Calculated properties

Ba2Sr2Cu (P4/mmm), neutral Cu vacancy, 30-atom cell | DFT (r2SCAN) | average nearest-neighbor outward relaxation at the defect site 0.052 Å | largest atomic shift in the host crystal 0.092 Å
MnFe₂Pt (#139) | DFT (r2SCAN) (remark: not the ground state; doubtful: it includes the strain energy of another functional's geometry) | formation energy -0.17 eV atom⁻¹
Cd₃Zn₃Se₅Te (#156), Cl_{Se} defect (site 2 of 5), 1/15 substitution | optB86b-vdW (remark: doubtful: it includes the strain energy of another functional's geometry) | substitutional energy 0.54 eV
In3Ga3Al2Sb8 (Cm), Ge substituting for Ga (site 1 of 3), 1 in 9 | DFT (LDA) (remark: doubtful: it includes the strain energy of another functional's geometry) | substitutional energy 0.86 eV
calcium squarate (#141), V_{C} (q = 0) defect (3-fold site), 36-atom supercell, referenced to the pure elements | MACE-MPA-0 (machine-learned potential) (remark: doubtful) | ΔEf 0.95 eV
V₂Cr₂Al₅ (#71) | DFT-PBEsol | net magnetization 0.20 μB/atom
Cu₇Al₃(110) slab (#12), 10.7 Å thick | hybrid DFT (HSE06) | electronic density of states near the Fermi level (within about 0.2 eV) 0.261 states/eV per atom
BaTiO3 (C2/c), (001) surface, 8.9 Å film | hybrid DFT (HSE06) | calculated lowest direct band-gap energy E_dir 5.171 eV [observed: bulk BaTiO3 (tetragonal, P4mm): smallest direct gap = 3.13 eV (single crystal, 298 K, from k^2 extrapolation, optical absorption edge)]
In₅GaTe₄Se₂ (#156), V_{Te} (q = 0) defect (site 4 of 4), supercell of 36 atoms | DFT (LDA) | electronic density of states near the Fermi level (within about 0.4 eV) 0.373 states/eV per atom
Mg₂Zr₃Pd₃ (#193), Mg_{Zr} (q = 0) defect, supercell of 32 atoms | SG4 | electronic density of states near the Fermi level (within about 0.4 eV) 0.765 states/eV per atom
Zr₂Zn₃(100) slab (#43), 6.9 Å thick | hybrid DFT (HSE06) | electronic density of states near the Fermi level (within about 0.2 eV) 0.724 states/eV per atom
RbSbTe₂(11-20) slab (#160), 4.4 Å thick | DFT-PBEsol | surface energy γ 0.19 J/m2
ordered W₀.₂₅Mo₀.₇₅ (#225), Fe_{Mo} defect (next to 8 Mo), 1/24 substitution | r2SCAN+rVV10 (remark: doubtful: the moment doesn't fit the electron count, so bands are partly filled on this k-mesh) | total magnetization of the cell 3.623 μB | max. atomic spin moment ms 3.074 μB
ZrTa₃C₄ (#139), V_{C} (q = 0) defect (next to 5 Ta and 1 Zr), supercell of 40 atoms | OFR2 | electronic density of states near the Fermi level (within about 0.4 eV) 0.304 states/eV per atom
Co₂PdNi₆ (#12), Co_{Pd} (q = 0) defect, 36-atom supercell, referenced to the pure elements | r2SCAN+rVV10 (remark: doubtful: it includes the strain energy of another functional's geometry) | ΔEf -0.17 eV
MnNi₆Zn (#123), In_{Zn} defect, 1/4 substitution | DFT-PBEsol | electronic density of states near the Fermi level (within about 0.4 eV) 1.175 states/eV per atom | spin polarization near EF -3.34 % | total magnetization of the cell 21.18 μB | max. atomic spin moment ms 3.040 μB
Ba₂SrAg (#62) | DFT-PBEsol | formation energy -0.13 eV atom⁻¹
TiTaCo₂Al₄ (#99), Zr_{Ta} defect, 1/4 substitution | hybrid DFT (HSE06) | substitutional energy -0.39 eV
RbO4I (I41/a), (001) surface, 6.5 Å film | DFT-PBEsol | E_vac − E_VBM 7.51 eV
V₂Co₂Au (#127), Co_{V} (q = 0) defect, supercell of 30 atoms | r2SCAN+rVV10 (remark: doubtful: the cells may be in different spin or electronic states, so their differences needn't come from the stated change) | electronic density of states near the Fermi level (within about 0.4 eV) 0.781 states/eV per atom | spin polarization near EF -7.55 % | total magnetization of the cell 1.813 μB | max. atomic spin moment ms 1.871 μB
LaYMg₄Cd₂ (#123) | r2SCAN+D3(BJ) | electronic density of states near the Fermi level (within about 0.4 eV) 0.392 states/eV per atom | mixing enthalpy with respect to P4/mmm LaYCd₆ and P4/mmm LaYMg₆ 17.81 meV/atom
BeZn3Se4 (R3m), (11-20) surface, 7.8 Å film | DFT-PBEsol | E_vac − E_VBM 5.79 eV
Cs₂MnSnTe₄ (#70) | DFT (r2SCAN) | max. atomic spin moment ms 4.204 μB
La₂PbI₂ (#166), two-dimensional crystal, 2 ML | r2SCAN+rVV10+SOC | E_vac − E_VBM 4.23 eV